Compound & Symmetry & System & Theory & Remark & Ionization potential [eV] \\
\hline
LaAuO(101) slab & P4/nmm, no. 129 & 14.1 Å thick film & r2SCAN+D3(BJ)-ATM & - & 4.3 \\
LiInI4O12 & P-1 & sheet, 2 layers & HSE06+D3 & - & 7.8 \\
ordered AlP0.5Sb0.5(110) slab & I-42d, no. 122 & 4.1 Å thick film & r²SCAN & - & 5.8 \\
Mn2GeO4 (manganese orthogermanate) & - & (010) surface slab, with a thickness of about 14 Å & HSE & not the ground state & 5.1 \\
In4S3Se3 & C2 & (100) surface, 19.6 Å film & HSE & - & 6.4 \\
K2CdSnS4(100) slab & I-4, no. 82 & 7.2 Å thick film & HISS & - & 6.7 \\
Rb2KAs(0001) slab & P63/mmc, no. 194 & 10.7 Å thick film & LDA & - & 2.3 \\
FeAsTe(010) slab & P21/c, no. 14 & 12.1 Å thick film & GGA-PBEsol & - & 5.0 \\
NiV2O6 (nickel metavanadate) & C2/c, no. 15 & (001)-oriented surface, 5.3 Å thick film & mBEEF & - & 8.6 \\
ordered GeS0.4Se0.4Te0.2(010) slab & Cm, no. 8 & 7.8 Å thick film & SG4 & - & 4.7 \\
CsScS2(11-20) slab & R3m, no. 160 & 9.6 Å thick film & r2SCAN+rVV10+SOC & - & 4.1 \\
RbScHgBr6(11-20) slab & P312, no. 149 & 7.1 Å thick film & HSE & - & 7.9 \\
MgPb2I6 & C2/m & sheet, 1 layer & HISS+SOC & - & 6.7 \\
SrSeO3 & P21/m & (100) surface, 16.9 Å film & r2SCAN+D3(BJ) & - & 5.3 \\
CsAgTeCl6(11-20) slab & P312, no. 149 & 6.9 Å thick film & HSE & - & 7.3 \\
KH2N(100) slab & P21212, no. 18 & 9.2 Å thick film & HSE & - & 4.1 \\